## MoSTe (R3m)
r²SCAN+D3(BJ) results
remark: without LO-TO splitting
highest Γ-point phonon frequency: 417 cm-1

## Al₄P₃N (P4̄3m, No. 215)
r2SCAN results
remark: without LO-TO splitting
highest Γ-point phonon frequency: 525 cm-1

## ordered HgSe₀.₅Te₀.₅ (P4̄m2, No. 115)
LDA results
remark: without LO-TO splitting
highest Γ-point phonon frequency: 159 cm-1

## Al4P3Bi (Amm2)
PET-OMAD-S (machine-learned potential) results
remark: without LO-TO splitting
highest Γ-point phonon frequency: 429 cm-1